Simulation summary

BaHfAs2 in P63/mmc by HSE06 → average DOS within approximately ±0.4 eV of the Fermi level 0.099 states/eV per atom
Y3ScIr4 in P4/mmm, (110) face, film thickness 11.6 Å by LDA → work function 3.46 eV
In2PAs in R3, Se on the As site (site 1 of 2), sublattice concentration 1/8 by HSE06 → theoretical occupied-unoccupied gap 0.000 eV
VW3N4 in Pmm2, neutral C interstitial, 32-atom host supercell, chemical potentials taken from the elemental phases by PET-OMat-S (machine-learned potential) → ΔEf 3.77 eV
Ta3TeS in Cmcm by rMS-RPBEl (remark: doubtful: it includes the strain energy of another functional's geometry) → E_f -0.40 eV atom⁻¹
NaBC in P63/mmc, (11-20) face, film thickness 5.6 Å by PBEsol → CBM depth below vacuum 1.99 eV
Hf2Ni9As in P4/mmm, Bi on the As site, sublattice concentration 1/4 by PBEsol → average DOS within approximately ±0.4 eV of the Fermi level 0.426 states/eV per atom
cubic tin monotelluride, N on the Te site, sublattice concentration 1/16 by PBEsol → theoretical occupied-unoccupied gap 0.000 eV
SnGe5 in Cmc21, (100) face, H-passivated thin film, t = 12.3 Å by vdW-DF-C09 → theoretical Eg^dir 0.897 eV
Ta4ZnGaC2 in P-6m2, (11-20) surface, 7.7 Å film by HISS+SOC → theoretical band-gap energy 0.00 eV
HfMoN in P4/nmm, (100) face, film thickness 9.5 Å by LDA → work function 3.82 eV
Cd3HgZn4S8 in Pm, Au on the Zn site (site 1 of 4), sublattice concentration 1/8 by r2SCAN → lattice parameter a 6.881 angstrom, lattice parameter b 3.976 angstrom, unit-cell parameter c 13.41 angstrom, mean dopant-site bond length (CN = 4) 2.482 angstrom, relative variation of the volume per atom 0.694 %